Calculated properties

compound; case; functional; remark; result
HF* → F* + H* on F-precovered Rh(111) (11.9 F atoms/nm²); in-plane cell area 1.01 nm²; harmonic transition-state theory on r2SCAN+rVV10//rev-vdW-DF2; "the same calculation in rev-vdW-DF2 missed its lab check on clean surfaces' barriers; the barrier may be too high, as the path starts above the reactants' lowest state; a lower path, on which other bonds change too, may exist; only an estimate, as no saddle converged; the slab's lower magnetic state isn't used"; "log10 of the backward rate constant in s⁻¹ (300 °C, per site at unit coverages) 11.1; log10 of the reaction probability per collision from the gas (300 °C, if the layer doesn't block it) -16.3"
thermal ALD of Mo on Mo(321) from Mo((CH3)3CN)2(N(CH3)2)2, then NH3; doses: 10 Pa for 2 s then 100 Pa for 10 s, with 5 s purges; a mean-field microkinetic model on optB88-vdW//rev-vdW-DF2 (worse than guessing on published processes); "this model missed its lab check; every site acts as a step edge in the model; the model has no sink for the precursor's carbon, so any that stays limits growth; saturation is unsure, as dense layers rebuild the surface; no growth of Mo, with solid C favoured; that may be false, as this functional puts deposition too far uphill"; net Mo growth per cycle (300 °C) 0.00 atoms/nm²
wurtzite-type Zn₀.₆₇Mg₀.₃₃O(0001) capacitor with N-terminated VN(111) electrodes at zero bias; monodomain layer 8 cation planes thick, lower-fraction cation ordered into zigzag chains, abrupt junctions, B1-phase VN strained to be commensurate with the layer, plane index rising toward the interface P points to; r2SCAN+rVV10; "not checked against measurements; an electrode reconstructed"; "mean cation Bader charge in cation plane 7 1.41 e; mean cation Bader charge in cation plane 8 1.42 e"
corundum (aluminum oxide); C-on-Al substitution neighboring a F-on-O substitution, charge +3, spin 1/2, about C1 symmetry, nucleus: O with 3 Al at 1.80 to 1.85 Å, 2.65 Å from the atom with the most spin; HSE; -; "principal ¹⁷O hyperfine value (smallest in size) -1.14 MHz; principal ¹⁷O hyperfine value (middle in size) -1.24 MHz; principal ¹⁷O hyperfine value (largest in size) -16.5 MHz; core-polarization part of the isotropic ¹⁷O hyperfine coupling 3.94 MHz"